Formula & Symmetry & Functional & Remark & net magnetic moment μ [μB/atom] \\
\hline
PbSn3O8 & P2, No. 3 & r²SCAN & - & 0.00 \\
CsTa2Se4 & Pmmn, No. 59 & r²SCAN & - & 0.00 \\
RbKBa4O5 & P2/m, No. 10 & r2SCAN+rVV10 & - & 0.00 \\
ordered Mg0.5Zn0.5Te & I-42d, No. 122 & r2SCAN+rVV10 & - & 0.00 \\
potassium permanganate (KMnO4) & Pnma, No. 62 & r2SCAN+U+rVV10 & - & 0.00 \\
rhombohedral perovskite potassium niobate & - & r2SCAN+rVV10 & - & 0.00 \\
K2SmP2S7 & C2 & r2SCAN+rVV10 & 4f moments left out & 0.00 \\
GeSiS3 & P21/c, No. 14 & r2SCAN+rVV10 & - & 0.00 \\
Cd3Te2Br2 & P42/nmc & r2SCAN+rVV10 & - & 0.00 \\
NaCo4Be2As2 & P4/mmm, No. 123 & r²SCAN & the magnetic order is undecided & 0.00 \\
cubic double perovskite barium magnesium tungstate & - & r²SCAN & - & 0.00 \\
BaPd7ClF15 & Pm, No. 6 & r2SCAN0 & - & 0.08 \\
CaPbLaOF5 & P3m1 & PBE0 & - & 0.00 \\
ScHfVAl3 & R3m & r²SCAN & - & 0.00 \\
MgScTi2CN3 & R3m & r²SCAN & - & 0.00 \\
KCu3S2 & R-3m, No. 166 & r²SCAN & - & 0.00 \\